First-principles data

Crystal & Space group & Theory & Result \\
\hline
niahite (NH4MnPO4·H2O) & - & r²SCAN+U+rVV10 shifted to the HSE06 gap & real part of the refractive index for E ∥ a at 589 nm 1.62; refractive index along the b axis at 589 nm 1.60; real part of the refractive index for E ∥ c at 589 nm 1.63 \\
La3Pt2Sn4 & C2/m, no. 12 & r2SCAN & 11 component of the elastic stiffness tensor in Voigt notation 115 GPa; 12 component of the elastic stiffness tensor in Voigt notation 54.7 GPa; 13 component of the elastic stiffness tensor in Voigt notation 49.8 GPa; 22 component of the elastic stiffness tensor in Voigt notation 136 GPa; 23 component of the elastic stiffness tensor in Voigt notation 67.3 GPa; 33 component of the elastic stiffness tensor in Voigt notation 112 GPa \\
CoNiIr2 & C2/m & r2SCAN & color coordinate L* 86; CIELAB red-green coordinate a* 1; CIELAB b* (+ yellow, − blue) 1; C* value in CIELAB color space 2 \\
LiInF4 & Pbcn, no. 60 & r2SCAN & electron band mass 0.59 m_e \\
Cs4CdF6 & R-3c & r²SCAN + SOC & valence-band spin splitting 0.00 meV; spin-splitting coefficient αVB 0.00 eV Å; spin splitting of the conduction band 0.00 meV; conduction-band spin-splitting coefficient α 0.00 eV Å \\
Mn3FeO8 & R-3m & r²SCAN+U+rVV10 & DOS effective mass md* of the conduction band 1.4 m_e; conduction band effective density of states Nc at 300 K 4.1e+19 per cm³; energy of the next same-spin conduction band above the lowest conduction band 0.44 eV; opposite-spin CB edge relative to the overall CB minimum 0.29 eV; mh* 2.6 m_e; valence band DOS mass 2.7 m_e \\
Rb2RhNp3O12 & P-1 & r2SCAN & mean atomic volume 17.4 A^3/atom \\
LiMn2GeO6 & P1, no. 1 & r²SCAN+U & electron effective mass me* at 12° from a 0.93 m_e; effective mass mn* for electrons 12° away from the c axis 1.5 m_e \\
KAgAl2Br8 & P-3, no. 147 & r²SCAN + SOC & valence-band spin splitting 0.00 meV; spin-splitting coefficient αVB 0.00 eV Å; spin splitting of the conduction band 0.00 meV; conduction-band spin-splitting coefficient α 0.00 eV Å \\
CuGa5Te8 & P-42m, no. 111 & r²SCAN+rVV10 & mean atomic volume 29.7 A^3/atom \\
ferroselite (FeSe2) & - & r2SCAN & electron effective mass along b 1.2 m_e; a-axis electron effective mass 1.6 m_e; me* along c 2.2 m_e \\
LiBrCl4 & P-1, no. 2 & r²SCAN+rVV10 & heat of formation -0.76 eV per atom \\